DFT results

ordered Sr0.5Ca0.5AgO2 (#2) | SevenNet-l3i5 (machine-learned potential) | vt (polycrystal) 2.478 km/s | Debye temperature (elastic) 334.7 K
La2WN4 (Fddd) | PBEsol | vt (polycrystal) 2.204 km/s | Debye temperature (elastic) 289.8 K
RbAgS3 (C2/c) | PBEsol | vt (polycrystal) 1.319 km/s | Debye temperature (elastic) 149.2 K
Y3ZnAg2 (#164) | PET-OMAD-S (machine-learned potential) | vt (polycrystal) 2.040 km/s | Debye temperature (elastic) 240.4 K
ordered Hf0.5Ti0.5In0.5Al0.5 (#139) | HISS | vt (polycrystal) 3.098 km/s | Debye temperature (elastic) 383.9 K
Ca3Ag3AsP2 (P-6) | PBEsol | vt (polycrystal) 2.887 km/s | Debye temperature (elastic) 353.6 K
V3MnRe2Co3Pt3 (#2) | MACE-MPA-0 (machine-learned potential) | vt (polycrystal) 3.001 km/s | Debye temperature (elastic) 419.5 K
Sr2PbSnO6 (#14) | PBEsol | vt (polycrystal) 2.994 km/s | Debye temperature (elastic) 413.2 K
Ca6AlFeO2 (#225) | PET-OMat-S (machine-learned potential) | vt (polycrystal) 3.625 km/s | Debye temperature (elastic) 419.6 K
ordered Hf0.75Ti0.25Se2 (#1) | SevenNet-l3i5+D3(BJ) (machine-learned potential) | vt (polycrystal) 1.871 km/s | Debye temperature (elastic) 224.4 K
Au3Al3SeS5 (#8) | HISS | vt (polycrystal) 2.300 km/s | Debye temperature (elastic) 284.1 K
Co5Cu2 (#166) | PBEsol | vt (polycrystal) 3.214 km/s | Debye temperature (elastic) 485.8 K
CuPdAu7 (#149) | EAM (force field) | vt (polycrystal) 1.369 km/s | Debye temperature (elastic) 182.5 K
Ta3VCo2 (#42) | MACE-MPA-0 (machine-learned potential) | vt (polycrystal) 2.218 km/s | Debye temperature (elastic) 301.5 K
Hf2Nb2Ta3TiC8 (#1) | MACE-MPA-0 (machine-learned potential) | vt (polycrystal) 4.379 km/s | Debye temperature (elastic) 641.3 K
Zn5HgTe6 (#157) | MACE-MPA-0+D3(BJ) (machine-learned potential) | vt (polycrystal) 1.751 km/s | Debye temperature (elastic) 189.0 K
CuPt7Au (#44) | EAM (force field) | vt (polycrystal) 1.746 km/s | Debye temperature (elastic) 239.4 K
Ba2SrMgSi2 (#26) | PBEsol | vt (polycrystal) 2.246 km/s | Debye temperature (elastic) 237.4 K
ordered Ti3Mo0.5W1.5Rh (#107) | PET-OMat-S (machine-learned potential) | vt (polycrystal) 2.213 km/s | Debye temperature (elastic) 297.3 K
ordered Sc4Te1.5S2.5Se (#1) | MACE-MPA-0 (machine-learned potential) | vt (polycrystal) 2.917 km/s | Debye temperature (elastic) 340.9 K
ordered Zn0.2Cd0.4Hg0.4Se0.4Te0.6 (#8) | PET-OMAD-S (machine-learned potential) | vt (polycrystal) 1.501 km/s | Debye temperature (elastic) 160.7 K
Ba2SrZn3O6 (#5) | r²SCAN | vt (polycrystal) 2.536 km/s | Debye temperature (elastic) 334.6 K
ScPb2BiO6 (#14) | PBEsol | vt (polycrystal) 2.554 km/s | Debye temperature (elastic) 353.6 K
Mg3RuPd2In2Ge (#38) | r²SCAN | vt (polycrystal) 2.320 km/s | Debye temperature (elastic) 297.4 K